When monoclinic Si2GeO6 in No. 5 is calculated with rSCAN (remark: doubtful: it includes the strain energy of another functional's geometry), the alloy formation enthalpy from the P3221 parent compounds SiO2 and GeO2 is 10.21 meV per atom.